Computed values

According to DFT-HSE06, a pair made of Lu incorporated on the Hf sublattice and Nb incorporated on the Hf sublattice (LuHf–NbHf) in monoclinic hafnium oxide in #14 (charge -1, spin 1/2, about C1 symmetry, nucleus: Lu with 7 O at 2.15 to 2.34 Å, part of the defect, 3.29 Å from the atom with the most spin) has a Voronoi spin population of the atom of 0.000 electrons.
At the PBEsol on HSE06 geometries level, Ti on Si's site next to interstitial N in 4H-SiC in P63mc (4H polytype, charge 0, spin 1/2, on the quasi-cubic site of Si, about Cs symmetry, nucleus: Ti with 1 N at 1.92 Å and 4 C at 2.01 to 2.06 Å, part of the defect, 1.92 Å from the atom with the most spin) shows a Voronoi spin population of the atom of 0.015 electrons.
According to PBEsol on HSE06 geometries, La on Zr's site next to Ta on Hf's site in HfZrO4 in Pc (polar orthorhombic phase, Hf and Zr in alternate (001) planes, charge -1, spin 1/2, about C1 symmetry, nucleus: Hf with 7 O at 2.05 to 2.26 Å, 3.83 Å from the atom with the most spin) has a Voronoi spin population of the atom of 0.005 electrons.
At the r²SCAN on HSE06 geometries level, Mn incorporated on the Si sublattice (MnSi) in zinc-blende Si0.5Ge0.5 in #216 (an ordered alloy, charge -2, spin 5/2, about Td symmetry, nucleus: Ge with 4 Si at 2.39 to 2.41 Å, 6.06 Å from the atom with the most spin, mean of 12 alike) (remark: a mean over unlike nuclei or directions) shows a Voronoi spin population of the atom of 0.010 electrons.